Calculated properties

Ca2ZrSnO6 (space group I4/m, no. 87) was studied in LDA (remark: doubtful: it includes the strain energy of another functional's geometry), where its enthalpy of formation equals -3.15 eV per atom.
Hf3Ta5Si8 (space group Pm) was studied in PET-MAD-S 1.6 (machine-learned potential), where its enthalpy of formation equals -0.62 eV per atom.
Within LDA, MgCoNi2C (space group P4/mmm, no. 123) is found to have an enthalpy of formation of -0.19 eV per atom.
As measured, TiO2 (TiO2 type) has a formation enthalpy of -945 kJ/mol. fluorite TiO2 (space group Fm-3m) was studied in SevenNet-0+D3(BJ) (machine-learned potential), where its enthalpy of formation equals -2.95 eV per atom.
HgZnTe2 (space group P3m1, no. 156) was studied in LDA, where its enthalpy of formation equals -0.23 eV per atom.
Within PBE+D3(BJ), ZrPtS4 (space group P2/m, no. 10) is found to have an enthalpy of formation of -0.97 eV per atom.
Within MS2, WNbS4 (space group P-6m2, no. 187) (remark: doubtful: it includes the strain energy of another functional's geometry) is found to have an enthalpy of formation of -0.95 eV per atom.
Within SCAN, KLiTa2O6 (space group R32, no. 155) (remark: doubtful: it includes the strain energy of another functional's geometry) is found to have an enthalpy of formation of -2.88 eV per atom.
Within PET-OMat-S (machine-learned potential), CoCuAl (space group F-43m, no. 216) is found to have an enthalpy of formation of 0.20 eV per atom.
BaSnTi2O6 (space group Pmm2, no. 25) was studied in GGA-PBEsol, where its enthalpy of formation equals -2.80 eV per atom.
InGaS3 (space group R32, no. 155) was studied in GGA-PBEsol (remark: doubtful: it includes the strain energy of another functional's geometry), where its enthalpy of formation equals -0.55 eV per atom.
Within r²SCAN, Na2CdSn (space group P63/mmc) is found to have an enthalpy of formation of -0.28 eV per atom.